Calculated properties

* PdNiGe2 [P2_1/m, no. 11], (010)-oriented surface, 3.5 Å thick film: DFT (PBEsol) average nearest-neighbor distance 2.398 Å, slab thickness between the outermost nuclei 2.680 Å, separation of the closest pair of atoms 2.359 Å
* 2H-SnS2 [P-3m1, no. 164], 2D sheet, 2-layer-thick film: PBE+D3(BJ) average nearest-neighbor distance 2.580 Å, geometric thickness (center to center of the outermost atoms) 8.795 Å, average layer-to-layer distance 5.832 Å
* Mg2ZnCl6 [C2/m, no. 12], 2D sheet, 1L: PBE+D3(BJ) average nearest-neighbor distance 2.487 Å, geometric thickness (center to center of the outermost atoms) 2.780 Å, a-axis lattice constant 3.593 Å, unit-cell parameter b 18.65 Å
* ZrGeSb [P4/nmm, no. 129], (101)-oriented surface, 3.5 Å thick film: DFT (PBEsol) average nearest-neighbor distance 2.724 Å, slab thickness between the outermost nuclei 2.394 Å, separation of the closest pair of atoms 2.453 Å
* VSnS2Se2 [Pm, no. 6], 2D sheet, 1L: PBE+D3(BJ) average nearest-neighbor distance 2.452 Å, geometric thickness (center to center of the outermost atoms) 2.992 Å, a-axis lattice constant 3.458 Å, unit-cell parameter b 6.475 Å
* Fe2Si [P-3m1, no. 164], (10-10)-oriented surface, 10.2 Å thick film: DFT (PBE) average nearest-neighbor distance 2.369 Å, slab thickness between the outermost nuclei 9.122 Å, separation of the closest pair of atoms 2.346 Å
* MnSnGe [P4/nmm, no. 129], (100)-oriented surface, 4.3 Å thick film: DFT (PBE) (remark: not the ground state) average nearest-neighbor distance 2.653 Å, slab thickness between the outermost nuclei 2.403 Å, separation of the closest pair of atoms 2.573 Å
* hexagonal La2O2S, (11-20)-oriented surface, 10.2 Å thick film: DFT (PBE) average nearest-neighbor distance 2.458 Å, slab thickness between the outermost nuclei 8.242 Å, separation of the closest pair of atoms 2.284 Å
* CsCrS2 [R-3m], (11-20) surface, 3.7 Å film: r2SCAN meta-GGA average nearest-neighbor distance 2.614 Å, slab thickness between the outermost nuclei 3.074 Å, separation of the closest pair of atoms 2.298 Å
* wurtzite InSb, (11-20)-oriented surface, 6.9 Å thick film: r2SCAN meta-GGA average nearest-neighbor distance 2.825 Å, slab thickness between the outermost nuclei 5.134 Å, separation of the closest pair of atoms 2.806 Å
* In4GaPAs4 [Imm2, no. 44], (010)-oriented surface, 8.4 Å thick film: DFT (PBEsol) average nearest-neighbor distance 2.552 Å, slab thickness between the outermost nuclei 7.118 Å, separation of the closest pair of atoms 2.425 Å
* Ga2AlPAs2 [P3m1, no. 156], (11-20)-oriented surface, 7.9 Å thick film: DFT (PBEsol) average nearest-neighbor distance 2.388 Å, slab thickness between the outermost nuclei 6.591 Å, separation of the closest pair of atoms 2.329 Å
* Hf3TiSe8 [C2/m, no. 12], 2D sheet, 2-layer-thick film: PBE+D3(BJ) average nearest-neighbor distance 2.623 Å, geometric thickness (center to center of the outermost atoms) 9.299 Å, average layer-to-layer distance 6.055 Å
* SnSi3C4 [P3m1, no. 156], (11-20)-oriented surface, 8.0 Å thick film: DFT (PBEsol) average nearest-neighbor distance 1.872 Å, slab thickness between the outermost nuclei 7.020 Å, separation of the closest pair of atoms 1.761 Å
* ω-Ti, (11-20)-oriented surface, 9.0 Å thick film: DFT (PBEsol) average nearest-neighbor distance 2.628 Å, slab thickness between the outermost nuclei 6.654 Å, separation of the closest pair of atoms 2.545 Å
* GaTaO4 [I4_1/amd, no. 141], (110)-oriented surface, 6.8 Å thick film: DFT (PBEsol) average nearest-neighbor distance 1.878 Å, slab thickness between the outermost nuclei 6.553 Å, separation of the closest pair of atoms 1.823 Å
* Ta2V3Si [P6_3/mmc, no. 194], (10-10)-oriented surface, 4.3 Å thick film: DFT (PBE) average nearest-neighbor distance 2.491 Å, slab thickness between the outermost nuclei 2.904 Å, separation of the closest pair of atoms 2.206 Å
* AlNbO4 [Pnc2, no. 30], (010)-oriented surface, 6.9 Å thick film: DFT (PBEsol) average nearest-neighbor distance 1.826 Å, slab thickness between the outermost nuclei 6.682 Å, separation of the closest pair of atoms 1.793 Å
* SnGeHf2O6, sheet: r2SCAN meta-GGA average nearest-neighbor distance 2.043 Å, geometric thickness (center to center of the outermost atoms) 4.247 Å, a-axis lattice constant 5.325 Å, Sn–neighbour distance averaged over the 3 closest atoms 2.160 Å, Ge–neighbour distance averaged over the 3 closest atoms 1.986 Å
* alpha-quartz SiO2, (0001)-oriented surface, 16.4 Å thick film: DFT (PBEsol) average nearest-neighbor distance 1.605 Å, slab thickness between the outermost nuclei 15.45 Å, separation of the closest pair of atoms 1.520 Å
* HfZrAu4 [C2/m, no. 12], (100)-oriented surface, 17.4 Å thick film: DFT (PBEsol) average nearest-neighbor distance 2.867 Å, slab thickness between the outermost nuclei 15.97 Å, separation of the closest pair of atoms 2.824 Å
* CuNi3Sn2, (001) thin film, thickness ≈ 13 Å, indexed as {001} in the underlying tetragonal cell, In substituted for the outermost Sn: DFT (PBE) average nearest-neighbor distance 2.537 Å, geometric thickness (center to center of the outermost atoms) 10.52 Å, nearest-neighbor distance between a substituted site and the rest of the film 2.677 Å
* Y2ScAlN4 [R-3m], (11-20) surface, 4.9 Å film: DFT (PBE) average nearest-neighbor distance 2.118 Å, slab thickness between the outermost nuclei 3.449 Å, separation of the closest pair of atoms 1.868 Å
* MoSe2 [P21/m], sheet, 2 layers: rev-vdW-DF2 average nearest-neighbor distance 2.547 Å, geometric thickness (center to center of the outermost atoms) 10.17 Å, average layer-to-layer distance 6.417 Å
* LaIrNiAs2 [P4/nmm, no. 129], (100)-oriented surface, 8.7 Å thick film: DFT (PBE) average nearest-neighbor distance 2.524 Å, slab thickness between the outermost nuclei 7.112 Å, separation of the closest pair of atoms 2.337 Å
* BiS2 [C2/m, no. 12], (001)-oriented surface, 22.0 Å thick film: DFT (PBEsol) average nearest-neighbor distance 2.444 Å, slab thickness between the outermost nuclei 20.73 Å, separation of the closest pair of atoms 2.059 Å
* MoCo, (101) thin film, ~8 Å thick ({111} of the parent cubic lattice), outermost Co replaced by Rh: DFT (PBEsol) average nearest-neighbor distance 2.555 Å, geometric thickness (center to center of the outermost atoms) 6.479 Å, nearest-neighbor distance between a substituted site and the rest of the film 2.599 Å
* La, (10-10) film, about 10 Å thick, with Li for the outermost La: DFT (PBEsol) average nearest-neighbor distance 3.466 Å, geometric thickness (center to center of the outermost atoms) 6.912 Å, nearest-neighbor distance between a substituted site and the rest of the film 3.471 Å
* HfSnSe4 [P2/m, no. 10], 2D sheet, 1L: PBE+D3(BJ) average nearest-neighbor distance 2.689 Å, geometric thickness (center to center of the outermost atoms) 3.205 Å, a-axis lattice constant 3.714 Å, unit-cell parameter b 6.694 Å
* tetragonal YOF, (100)-oriented surface, 7.6 Å thick film: r2SCAN meta-GGA average nearest-neighbor distance 2.191 Å, slab thickness between the outermost nuclei 5.942 Å, separation of the closest pair of atoms 2.129 Å
* InBTeF4 [F-43m, no. 216], (110)-oriented surface, 5.4 Å thick film: DFT (PBE) (remark: doubtful: the cells may differ in a second way, such as a distortion that only some of them made, so their differences needn't come from the stated change) average nearest-neighbor distance 1.769 Å, slab thickness between the outermost nuclei 7.947 Å, separation of the closest pair of atoms 1.349 Å
* D022-TiGa3, (100)-oriented surface, 7.6 Å thick film: DFT (PBE) average nearest-neighbor distance 2.709 Å, slab thickness between the outermost nuclei 5.975 Å, separation of the closest pair of atoms 2.667 Å